DFT results

free-standing (101) slab of tetragonal (P42/nmc) ZrO<sub>2</sub> with 6 cation layers, hkl for a 3.6 × 3.6 × 5.2 Å cell, bare, 2 × (Zr → Gd) and 1 V_O per 45 Å² cell, dopants mid-slab
functional: LDA on r²SCAN+rVV10 geometries
remark: not checked against measurements; the doped film is only metastable
dopant solution energy (bixbyite Gd<sub>2</sub>O<sub>3</sub> consumed, monoclinic ZrO<sub>2</sub> formed): -0.256 eV per Gd
magnitude of the doping-induced change in the vacuum-level step: 0.05 eV